| crystal | system | method | remark | bond length Cl-Al (to the surface) [Å] | shortest bond length Cl-Ru (to the surface) [Å] | longest bond length Cl-Ru (to the surface) [Å] | height above the adsorbate-free surface's top heavy atom [Å] |
|---|---|---|---|---|---|---|---|
| bare, unpassivated (110) RuAl | Cl atom (bonded to Al and 2 Ru of the surface) of reacted AlMeCl2 (split into CH3AlCl (on Ru) and Cl (on Al and Ru)), coverage 1.00 per nm² | r2SCAN+rVV10 | other products may be lower | 2.43 | 2.48 | 2.50 | 1.9 |